DFT results

| Compound | System | Functional | Remark | Core-level Zr 3d5/2 binding-energy shift (relative to the substrate's own line) [eV] |
|---|---|---|---|---|
| clean m-ZrO₂(1̄11) | surface Zr atom (bonded to 6 O, and to O of the adsorbate; 1.4 Å below the adsorbate-free surface's top heavy atom) beside reacted SiMe3(OMe) (split into C3H9Si (on O) and CH3O (on Zr)), surface coverage 0.75 nm⁻² | HSE06 ΔSCF on r²SCAN+rVV10 geometries | its lab check passed, but had no case like this; other products may be lower; less sure for a transition metal in a compound | 0.02 |